r2SCAN+SOC gives a Nb_Hf center (site 2 of 3) in Hf3Ti3C2N4 (space group P3m1) (on 1 of 12 sublattice sites) a density of states N(E) averaged over approximately EF ± 0.4 eV of 0.304 states/eV per atom.
rMS-RPBEl gives a neutral Cu_Bi center (8-fold site) in Cu-Ti-Bi compound CuTi2Bi3 (space group P-4m2) (24 atoms per supercell) a density of states N(E) averaged over approximately EF ± 0.4 eV of 0.803 states/eV per atom.
DFT-HSE06 predicts that a Bi_Ge center in thorium iron germanide (ThFe2Ge2) (space group I4/mmm) (on 1 of 10 sublattice sites) has a density of states N(E) averaged over approximately EF ± 0.4 eV of 0.378 states/eV per atom.
DFT (LDA) gives hafnium cobalt germanide (HfCoGe) (space group Pnma) a density of states N(E) averaged over approximately EF ± 0.4 eV of 0.701 states/eV per atom.
DFT-PBEsol predicts that Zn substituting for Pd (next to 6 Ga and 3 U) in UPdGa (space group P-62m) (11.1% Zn) has a density of states N(E) averaged over approximately EF ± 0.4 eV of 1.886 states/eV per atom, a spin polarization around the Fermi energy of 68.54 %, a net spin magnetic moment per cell of 20.15 μ_B and a maximum local spin moment of 1.974 μ_B.
DFT-PBEsol predicts that a neutral Ti_Hf center in hafnium titanium nitride (HfTiN) (space group C2/m) (36 atoms per supercell) has a density of states N(E) averaged over approximately EF ± 0.4 eV of 0.655 states/eV per atom.
optPBE-vdW gives tin germanide (Sn3Ge5) (space group P-4m2) a density of states N(E) averaged over approximately EF ± 0.4 eV of 0.089 states/eV per atom.
DFT (LDA) gives an Au_Pd center (site 1 of 2) in Pd-In compound Pd2In (space group Pnma) (on 1 of 16 sublattice sites) a density of states N(E) averaged over approximately EF ± 0.4 eV of 0.379 states/eV per atom.
DFT-PBEsol gives a neutral H interstitial in Nb4Ru (space group P-1) (35-atom cell) a density of states N(E) averaged over approximately EF ± 0.4 eV of 0.751 states/eV per atom.
DFT (LDA) gives an Al_Mg center in Ba-Mg-Ag compound Ba2MgAg2 (space group P4/mbm) (on 1 of 6 sublattice sites) a density of states N(E) averaged over approximately EF ± 0.4 eV of 0.662 states/eV per atom.
DFT-r2SCAN predicts that a Pb_Al center (next to 9 Al and 3 Cr) in Cr-Al compound CrAl5 (space group C2/c) (on 1 of 30 sublattice sites) (remark: doubtful) has a density of states N(E) averaged over approximately EF ± 0.4 eV of 0.430 states/eV per atom and a maximum local spin moment of 2.619 μ_B.
r2SCAN+SOC gives an Ag_Al center in titanium aluminum nitride (Ti2AlN) (space group P63/mmc) (12.5% Ag doping) a density of states N(E) averaged over approximately EF ± 0.4 eV of 0.442 states/eV per atom.
DFT-r2SCAN gives an Au_Cu center (site 3 of 3) in Sc-Hf-Cu compound ScHf2Cu9 (space group C2/m) (on 1 of 27 sublattice sites) a density of states N(E) averaged over approximately EF ± 0.4 eV of 0.751 states/eV per atom.
DFT-PBEsol gives an In_Si center in scandium silicide (Sc5Si3) (space group P63/mcm) (on 1 of 12 sublattice sites) a density of states N(E) averaged over approximately EF ± 0.4 eV of 0.735 states/eV per atom.
TASK gives the Y-Au-Zn compound Y3Au2Zn3 (space group Cmcm) a density of states N(E) averaged over approximately EF ± 0.4 eV of 0.626 states/eV per atom.
optPBE-vdW predicts that ruthenium nickel silicide (RuNi3Si4) (space group R3) has a density of states N(E) averaged over approximately EF ± 0.4 eV of 0.305 states/eV per atom.
DFT-PBEsol gives a Pb_Ge center in strontium platinum aluminum germanide (Sr2Pt3Al4Ge) (space group P-4m2) (on 1 of 4 sublattice sites) a density of states N(E) averaged over approximately EF ± 0.4 eV of 0.486 states/eV per atom.
HSEsol predicts that Ta substituting for Sc (next to 7 Ga) in Sc4PdGa3 (space group Pmm2) (1 in 16) has a density of states N(E) averaged over approximately EF ± 0.4 eV of 0.534 states/eV per atom.
rev-vdW-DF2 predicts that niobium telluride (Nb5Te4) (space group I4/m) has a density of states N(E) averaged over approximately EF ± 0.4 eV of 0.650 states/eV per atom.
DFT-PBEsol gives a neutral Nb_Zr center (site 2 of 2) in zirconium titanium niobium nitride (Zr2Ti2NbN5) (space group R3m) (40 atoms per supercell) (remark: doubtful: the cells may differ in a second way, such as a distortion that only some of them made, so their differences needn't come from the stated change) a density of states N(E) averaged over approximately EF ± 0.4 eV of 0.387 states/eV per atom.
DFT-PBEsol predicts that a Ni_Rh center in calcium rhodium arsenide (Ca2Rh3As) (space group R-3m) (on 1 of 12 sublattice sites) has a density of states N(E) averaged over approximately EF ± 0.4 eV of 0.535 states/eV per atom.
r2SCAN-L predicts that the Hf-Au compound Hf3Au5 (space group P4/mmm) has a density of states N(E) averaged over approximately EF ± 0.4 eV of 0.528 states/eV per atom.
BEEF-vdW gives Ba4ZrTaRu2O12 (space group R-3m) a density of states N(E) averaged over approximately EF ± 0.4 eV of 0.274 states/eV per atom, a spin polarization around the Fermi energy of -81.88 % and a maximum local spin moment of 1.066 μ_B.
DFT-PBEsol predicts that a Rh_Ir center in Ir-Co-Ag-Cu compound IrCo3Ag3Cu (space group P-4m2) (on 1 of 4 sublattice sites) has a density of states N(E) averaged over approximately EF ± 0.4 eV of 1.052 states/eV per atom, a spin polarization around the Fermi energy of -63.52 %, a net spin magnetic moment per cell of 24.01 μ_B and a maximum local spin moment of 1.819 μ_B.